DFT results

Q: What does r²SCAN give for interstitial H in beta-Si3N4 in P63/m (net spin 0 μB at charge +1 and 1 μB at charge 0, in a metastable form at charge 0) (remark: one charge is never the lowest (negative U); from an extrapolated curve; such barriers missed their lab check, and real ones can be far lower)?
A: The classical capture barrier from the configuration-coordinate curves (electron capture at charge +1) is 0.15 eV, the Marcus capture barrier (electron capture at charge +1) is 0.20 eV and the Marcus capture barrier (hole capture at charge 0) is 1.56 eV.

Q: What does PBE0-D3(BJ)//ωB97X-D3(BJ) give for dissociative ionization of gaseous ZrCl<sub>3</sub>(NH<sub>2</sub>) to ZrCl<sub>3</sub>⁺ + NH<sub>2</sub> + 2e⁻ by electron impact (remark: not checked against measurements)?
A: The thermochemical threshold energy at 0 K is 11.97 eV.

Task: estimate the HSE06 (partly with r²SCAN force constants) + T-matrix and Boltzmann transport result for a substitutional Br atom in diamond (carbon) (1E20 defects/cc, defect charge +1, free-carrier scattering off) (remark: the same calculation in r2SCAN missed its lab check on dopants that give free carriers; from a small supercell, whose images affect the defect strongly; the force constants are rough).
Answer: mean phonon-defect scattering rate from the force-constant change alone (4 THz) 1.9 ns⁻¹, mean phonon-defect scattering rate from the force-constant change alone (6 THz) 13 ns⁻¹, mean phonon-defect scattering rate from the force-constant change alone (8 THz) 65 ns⁻¹, mean phonon-defect scattering rate from the force-constant change alone (12 THz) 270 ns⁻¹, mean phonon-defect scattering rate from the force-constant change alone (16 THz) 130 ns⁻¹ and mean phonon-defect scattering rate from the force-constant change alone (24 THz) 120 ns⁻¹

Q: What does transition-state theory on r²SCAN+rVV10 give for the reaction [S]* + AlMe3 → Me* + [S]AlMe2* (AlMe3 = trimethylaluminium) at a full inhibitor layer of butanethiol (bound by BuSH → C4H9* + S* + ½ H2; 2.7 per nm²) on pristine W(110) (1.48 nm² supercell, gas pressure 10 Pa) (remark: not checked against measurements; the product can fall back, so it assumes a further step that takes 1 s; with estimated vibrations)?
A: The log10 of the net rate per site in s⁻¹, ignoring competing reactions (150 °C) is -17.5, the log10 of the net rate per site in s⁻¹, ignoring competing reactions (250 °C) is -17.0 and the log10 of the net rate per site in s⁻¹, ignoring competing reactions (350 °C) is -16.7.

Task: estimate the PBE0-D3(BJ)//ωB97X-D3(BJ) result for cleavage of the MoO<sub>2</sub>Br–Cl bond in gas-phase MoO<sub>2</sub>ClBr (remark: not checked against measurements).
Answer: bond dissociation energy at 0 K 4.21 eV

Task: estimate the ωB97M-V//ωB97X-D3(BJ) result for the gas-phase dissociation MoCl(NCMe)⁺ → MoCl + MeCN⁺ (NCMe: acetonitrile) (remark: not checked against measurements; unsure, as CCSD(T) disagrees).
Answer: dissociation energy at 0 K 6.51 eV

Task: estimate the HSE06 on r²SCAN geometries result for an O atom (bonded to 2 In and 1 Ga; 3.59 Å from the defect) at an O vacancy (charge 0; the missing O was bonded to 2 In and 1 Ga; nearest metals Ga at 1.5 Å, In at 1.7 Å, In at 2.7 Å, Ga at 3.1 Å and Ga at 3.2 Å) in amorphous In-Ga mixed oxide with a molar In-to-Ga ratio of 1:1 (remark: such values missed their lab check; a learned potential made the glass).
Answer: quadrupole coupling C_Q of ¹⁷O 4.59 MHz

Task: estimate the CCSD(T)//ωB97X-D3(BJ) result for the gas-phase dissociative electron attachment e⁻ + Si(NH2)(NMe2) → Si(NMe2)⁻ + NH2 (remark: not checked against measurements; a ground state's spin is unsure).
Answer: thermochemical threshold energy at 0 K 4.05 eV

Q: What does r²SCAN give for migration of the H interstitial in trigonal divanadium nitride in P-31m, no. 162 (at the top of the highest barrier on the 3D diffusion pathway, 4 V and 3 N neighboring H) (remark: rough, from a coarse k-mesh)?
A: The relaxation volume is 2.4 Å³.

Task: estimate the B2GP-PLYP-D3(BJ)//ωB97X-D3(BJ) result for the gas-phase electron-impact dissociative ionization BeI + e⁻ → Be⁺ + I + 2e⁻ (remark: not checked against measurements).
Answer: thermochemical threshold energy at 0 K 11.35 eV

Task: estimate the r²SCAN result for an O atom (bonded to 3 In; 3.72 Å from the defect) at interstitial H (charge -1; as a hydroxyl; nearest metals Zn at 2.2 Å, In at 2.4 Å, In at 2.6 Å, Ga at 2.7 Å and Zn at 3.2 Å) in amorphous oxide with a metal composition of In:Ga:Zn = 4:1:1 (remark: not checked against measurements; a learned potential made the glass; the structure isn't a minimum in HSE06; metals trap two of the electrons, and in HSE06 such forms are almost never as stable as charge +1; includes a lasting rearrangement of the glass; without the cell's charged background, about 0.2 eV higher per unit of positive charge; with the core hole its sign may differ).
Answer: initial-state O 1s binding-energy shift (relative to its element's mean in the defect-free film) -0.29 eV and initial-state O 1s binding-energy shift (relative to the same atom without the defect) 0.14 eV

Q: What does LC-ωPBE-D3(BJ)/SMD//B3LYP-D4 with no outer waters give for the aqueous conversion of [Ag(C2H7NO)(H2O)]⁺ (distorted T-shaped, singlet, ligand bound by 1 alcohol OH and 1 amine N, protonated at coordinated alcohol O) to [Ag(C2H7NO)(H2O)2]⁺ (T-shaped, singlet, ligand bound by 1 amine N, protonated at alcohol O) (balanced by liquid water; ligand, in any protonation state: ethanolamine) (remark: not checked against measurements)?
A: The standard Gibbs energy change at 25 °C is 11.5 kJ/mol.

Task: estimate the r²SCAN with semicore states result for an In atom (bonded to 6 O at 2.08 to 2.28 Å) in amorphous In-Ga-Zn oxide (In:Ga:Zn = 2:3:1) (defect-free, quenched sample 2) (remark: such values missed their lab check, which had only other elements; a learned potential made the glass).
Answer: quadrupole coupling C_Q of ¹¹⁵In 208 MHz

Task: estimate the GGA-PBEsol result for Gd-substituted wurtzite Ga<sub>0.75</sub>Sc<sub>0.25</sub>N (12.5% cation-site substitution) (unstressed, one Ga<sub>30</sub>Sc<sub>12</sub>Gd<sub>6</sub>N<sub>48</sub> SQS, uniform polarity inversion across the flat-layer hexagonal state) (remark: the same calculation in r2SCAN+rVV10 missed its lab check; real films switch at far lower fields).
Answer: intrinsic coercive field from the path's steepest slope (forward) 17.0 MV/cm and intrinsic coercive field from the path's steepest slope (backward) 17.5 MV/cm

Q: What does r²SCAN+rVV10 give for the reaction Hf(MeCp)2Me(OMe) → Hf(MeCp)2(OMe)* + Me* (Hf(MeCp)2Me(OMe) = methoxo(methyl)bis(methylcyclopentadienyl)hafnium) on hydroxylated monoclinic ZrO2(-111), with 4.5 bridging OH per nm² (1.33 nm² cell)?
A: The Bader charge of the reacting Zr atom at the transition state is 2.63 e, the Bader charge of the reacting O atom at the transition state is -1.30 e, the Bader charge of the reacting Hf atom at the transition state is 2.33 e and the Bader charge of the reacting C atom at the transition state is -0.56 e.

Q: What does B3LYP-D4/C-PCM with 12 explicit outer waters give for [Mn(C<sub>6</sub>H<sub>4</sub>O<sub>2</sub>)(H<sub>2</sub>O)<sub>4</sub>] (solvent: water) (octahedral, sextet, ligand bound by 2 phenolic O; ligand, in any protonation state: catecholate)?
A: The mean bond length from Mn to the ligand's phenolic O is 2.152 Å, the mean bond length from Mn to water is 2.251 Å, the number of hydrogen bonds donated to the outer waters is 7 and the number of hydrogen bonds accepted from the outer waters is 5.

Task: estimate the r²SCAN result for N on O's site in amorphous In-Zn oxide (In:Zn = 5:1) (at an O site originally bonded to Zn at 2.04 Å, In at 2.27 Å, In at 2.32 Å, In at 2.43 Å, In at 2.53 Å) (remark: a learned potential made the glass; not checked against measurements, and a related check on crystals missed; the RPA puts such levels lower in energy; one site in one model).
Answer: transition level below conduction band (+1/-1) 0.17 eV

Q: What does r²SCAN with HSE06 band edges give for Mo at an interstitial site in zinc-blende gallium phosphide (remark: a lower state may be missing)?
A: The highest stable charge is 2 e and the lowest stable charge is 0.00 e.

Q: What does ωB97M-V/SMD//B3LYP-D4 give for the third transition state in the aqueous cleavage of the Si-Si bond of Si(OSiH3)(SiH3)2-SiH3 (a cluster model of silicon under its native oxide) by F⁻ (3 further explicit waters, etchant at 1 mol/L, associative path; at this point: 2 H transfers)?
A: The intrinsic atomic orbital charge on the central Si is 1.11 e and the intrinsic atomic orbital charge on the leaving Si is 0.11 e.

Q: What does B3LYP-D4/C-PCM with 12 explicit outer waters give for [Ti(NO<sub>2</sub>)(OH)<sub>3</sub>(H<sub>2</sub>O)] (solvent: water) (octahedral, singlet, ligand bound by 2 O; ligand, in any protonation state: nitrite)?
A: The mean bond length from Ti to the ligand's O is 2.417 Å, the mean bond length from Ti to hydroxide is 1.812 Å, the mean bond length from Ti to water is 2.117 Å, the number of hydrogen bonds donated to the outer waters is 5 and the number of hydrogen bonds accepted from the outer waters is 4.

Task: estimate the DFT-LDA result for polar orthorhombic (Pca21) HfO2 with Ba on 3.12% of the cation sites and compensating vacancies on 1.56% of the O sites ((001) film at +1% biaxial strain, one quasi-random Hf31BaO63 cell, uniform polarization reversal with the polar and spacer layers swapping roles) (remark: the same calculation in r2SCAN+rVV10 missed its lab check; real films switch at far lower fields).
Answer: intrinsic coercive field from the path's steepest slope (forward) 19.3 MV/cm and intrinsic coercive field from the path's steepest slope (backward) 12.3 MV/cm

Task: estimate the RPBE//rev-vdW-DF2 result for Al(CH<sub>3</sub>)<sub>2</sub> adsorbed on the Cu (111) facet (remark: the same calculation in rev-vdW-DF2 missed its lab check).
Answer: formation energy (against Al(s), CH4(g) and H2(g)) 1.10 eV

Task: estimate the r²SCAN-D4//ωB97X-D3(BJ) result for the gas-phase dissociative electron attachment e⁻ + GaEtCl2 → GaEtCl⁻ + Cl (remark: not checked against measurements).
Answer: thermochemical threshold energy at 0 K 2.59 eV

Q: What does HSE give for half-Heusler MgCuBi (geometry optimized at the r²SCAN level)?
A: The ballistic conductance per area (across the (001) plane) is 0.208 ×10¹⁵ S/m², the ballistic conductance per area (across the (110) plane) is 0.212 ×10¹⁵ S/m² and the ballistic conductance per area (across the (111) plane) is 0.216 ×10¹⁵ S/m².

Task: estimate the optB88-vdW//rev-vdW-DF2 result for H atom transfer from adsorbed CH<sub>2</sub>CHC to the Si-terminated C54-TiSi<sub>2</sub>(111) surface, leaving CHCHC* (remark: not checked against measurements).
Answer: reaction energy (each species adsorbed separately) 0.05 eV

Task: estimate the transition-state theory on r²SCAN+rVV10 result for one triplet O2 molecule in porous OSG (SiCOH) network of composition Si<sub>27</sub>C<sub>18</sub>O<sub>45</sub>H<sub>54</sub> with three Si atoms for every two methyl groups (one amorphous cell, at the diffusion path's bottleneck, nearest atom 2.96 Å from its center in the gas-free matrix, minimum penetrant–matrix distance O–H 2.92 Å) (remark: not checked against measurements; the glass is a bond-switching model; the search can miss sites where the gas takes an electron or reacts; may be far too high, as there is hardly a barrier; a lower path may be missing; the top is approximate, as no saddle converged; uncertain by an order of magnitude or more; a real film may be far more permeable).
Answer: log10 of the permeability in mol/(m s Pa) (that cell's, dilute gas, 25 °C) -11.6, log10 of the permeability in mol/(m s Pa) (that cell's, dilute gas, 200 °C) -12.1 and log10 of the permeability in mol/(m s Pa) (that cell's, dilute gas, 400 °C) -12.2

Q: What does ωB97M-V without VV10//ωB97X-D3(BJ) give for gaseous InF2(NH2) (name: amidodifluoroindium) (remark: not checked against measurements)?
A: The mean static electronic polarizability is 6.13 Å³.

Task: estimate the DD-RSH-CAM result for an Er-for-B substitution in h-boron nitride in P6<sub>3</sub>/mmc, no. 194.
Answer: distance from the Er atom to its nearest neighbour, N (charge -1) 2.09 Å and displacement of the Er atom from the lattice site (charge -1) 1.07 Å

Task: estimate the optB88-vdW//r²SCAN+rVV10 result for the reaction [C2H5O]* + HfI4 → I* + [C2H5O]HfI3 at a full inhibitor layer of ethanol (bound by EtOH + OH* → C2H5O* + H2O; 5.9 per nm²) on amorphous HfO<sub>2</sub> with 6.7×10¹⁴ OH/cm² (in-plane cell area 1.19 nm²) (remark: not checked against measurements; in the adsorbed product the ligand only bridges to the surface; one patch of a glass that a learned potential made).
Answer: reaction energy (from the separated reactants to the adsorbed products) -0.35 eV

Q: What does scalar-relativistic r²SCAN give for an isolated system of two neutral antimony atoms (state: lowest found, energy reference: free atoms) (remark: not checked against measurements)?
A: The interaction energy (1.4 Å apart) is 54.24 eV, the interaction energy (1.5 Å apart) is 35.77 eV, the interaction energy (1.6 Å apart) is 23.18 eV, the interaction energy (1.8 Å apart) is 8.402 eV, the interaction energy (2 Å apart) is 1.360 eV and the interaction energy (2.2 Å apart) is -1.701 eV.

Task: estimate the transition-state theory on ωB97M-V//r²SCAN+rVV10 result for H2 adsorbed on methylated amorphous SiO2 (a model of SiOCH), with 2.8 Si-CH3 and 1.4 OH per nm², carrying the product of O-H* + RuCp2 → O-Ru(C5H5)* + CpH (in-plane cell area 1.45 nm²) (remark: not checked against measurements; one patch of a glass that a learned potential made; the slab may have a lower form).
Answer: Arrhenius activation energy of molecular desorption (250 °C) 0.36 eV, log10 of the rate constant of molecular desorption in s⁻¹ (150 °C) 11.1, log10 of the rate constant of molecular desorption in s⁻¹ (250 °C) 11.9, log10 of the rate constant of molecular desorption in s⁻¹ (350 °C) 12.4 and log10 of the rate constant of molecular desorption in s⁻¹ (450 °C) 12.8

Task: estimate the r²SCAN+rVV10 result for an unsupported (111) nanosheet comprising 6 cationic layers of orthorhombic Pca21-Hf<sub>0.5</sub>Zr<sub>0.5</sub>O<sub>2</sub> (polar axis along c, alternating Hf and Zr planes, 1 OH⁻ adsorbed on the positive surface and 1 H⁺ on the negative surface per 45 Å² cell) (remark: not checked against measurements).
Answer: effective coordination number in cation layer 1 (counted from the polarization's positive face) 6.0, effective coordination number in cation layer 2 (counted from the polarization's positive face) 6.7, effective coordination number in cation layer 3 (counted from the polarization's positive face) 6.8, effective coordination number in cation layer 4 (counted from the polarization's positive face) 6.8, effective coordination number in cation layer 5 (counted from the polarization's positive face) 6.8 and effective coordination number in cation layer 6 (counted from the polarization's positive face) 5.9